DFT results

crystal  symmetry  case  theory  result
Y3Si (010)  Pnma, No. 62  4.5 Å thick film  LDA  vacuum work function 2.99 eV
Sr5Ga2Bi  I4/mcm, No. 140  -  HSE06  DOS within ~0.4 eV of E_F 0.692 states/eV per atom; G_H 14.41 GPa; Hill Young's modulus E_H 36.35 GPa; elastic constant C11 41.88 GPa; elastic constant C12 17.89 GPa; elastic constant C13 20.42 GPa
RbVCl6 (010)  C2/m, No. 12  6.9 Å thick film  PET-OMat-S (machine-learned potential)  specific surface energy 0.01 J m⁻²
Ca3STe2  P63/mmc, No. 194  neutral Te antisite on the S site (TeS), relative to the pure elements, supercell of 36 atoms  PBEsol  E_f 0.80 eV